First-principles data

[DFT-PBE] As2 K2 Si1 [#72]: enthalpy of formation = -0.47 eV/atom
[DFT-r2SCAN] Li4GeO4 [C2/c]: D_calc = 2.79 g/cm3, cohesive energy of the solid = 4.47 eV/atom
[r²SCAN+rVV10] Ni1 S1 Se1 [#7]: mean atomic volume = 17.6 Å3/atom
[DFT-r2SCAN] KCu4SnSe4 [P4/mmm]: mean atomic volume = 20.4 Å3/atom
[DFT-HSE06] Ag3VO4 [C2/c]: calculated direct band gap = 2.73 eV
[GW (G0W0 from HSE06)] H7 La2 Mn1 [#166], start: HSE06: calculated band gap Eg = 1.97 eV
[r²SCAN+rVV10] Ag1 Mn1 P2 Se6 [#5]: net magnetic moment μ = 0.40 Bohr magnetons per atom
[DFT-r2SCAN] Al1 F2 H1 O1 [#1]: D_calc = 3.11 g/cm3, decomposition energy (negative if stable) = 10 meV per atom, cohesive energy of the solid = 5.04 eV/atom
[DFT-r2SCAN] NaSbTe2 [P63mc]: net magnetic moment μ = 0.00 Bohr magnetons per atom
[DFT-HSE06] Rb2RaF4 [Pbam]: calculated band gap Eg = 7.31 eV
[r²SCAN+rVV10] alpha-quartz germania: D_calc = 4.39 g/cm3, cohesive energy of the solid = 5.05 eV/atom [lab value: density = 4.228 g/cm³ (hexagonal, α-quartz type), cohesive energy = 4.9094 eV per atom (hexagonal, 0 K)]
[DFT-r2SCAN] LuNiO₃ (lutetium nickelate) [#62]: bulk elastic modulus = 208 GPa